DFT results

PET-MAD-S 1.6 (machine-learned potential) gives the (110) facet of TiTaWRu (P4mm) (thickness t = 8.9 Å) a surface energy per unit area of 3.0 J/m². WC predicts that a (0001) film of FeCo4 (about 8 Å thick ({111} on the underlying cubic axes), with Ni for the outermost Co) has a theoretical band gap of 0.0 eV.